Simulation summary

| Compound | Symmetry | Theory | Bulk modulus [GPa] |
|---|---|---|---|
| CuInSeS | I2₁2₁2₁ | DFT-r2SCAN | 67 |
| La3AsN2 | Pmmn | DFT-r2SCAN | 66 |
| BaNiO₂ | Cmcm | DFT-r2SCAN | 85 |
| La₃Pt₂Cu | Cmcm | r²SCAN+rVV10 | 77 |
| ZrGaAl₂ | I4/mmm | DFT-r2SCAN | 111 |
| Zn4V2O9 | P21 | DFT-r2SCAN | 111 |
| Cu₃TiO₆ | C2/m | DFT-r2SCAN | 169 |
| thorium tellurite | P2₁/c | DFT-r2SCAN | 46 |
| Sr₃Co(CN)₃ | P6₃/m | r²SCAN+rVV10 | 68 |
| LaBi₃Se₆ | P2₁/m | r²SCAN+rVV10 | 40 |
| Ho₅AsS₄ | Immm | DFT-r2SCAN | 102 |
| Cu5Au7 | P4/mmm | DFT-r2SCAN | 156 |
| EuIrIn₂ | Cmcm | DFT-r2SCAN | 76 |
| Ba4P3 | Pbam | r²SCAN+rVV10 | 35 |
| Nd₅Ta₂O₁₂ | C2/m | DFT-r2SCAN | 154 |
| La5Te4I | R-3m | DFT-r2SCAN | 54 |